First-principles data

We ran r²SCAN on Rb2Bi2(SeO3)3F2 [Cm] and found that its vibrational free energy at 50 K is 52 meV atom⁻¹, its vibrational free energy at 100 K is 48 meV atom⁻¹, its vibrational free energy at 200 K is 32 meV atom⁻¹, its vibrational free energy at 298 K is 6 meV atom⁻¹, its vibrational free energy at 600 K is -110 meV atom⁻¹ and its vibrational free energy at 1000 K is -321 meV atom⁻¹.
When orthorhombic Ti3O3N2 [Cmc21, orthorhombic] is calculated with r²SCAN, the vibrational free energy at 50 K is 76 meV atom⁻¹, the vibrational free energy at 100 K is 75 meV atom⁻¹, the vibrational free energy at 200 K is 68 meV atom⁻¹, the vibrational free energy at 298 K is 56 meV atom⁻¹, the vibrational free energy at 600 K is -18 meV atom⁻¹ and the vibrational free energy at 1000 K is -171 meV atom⁻¹.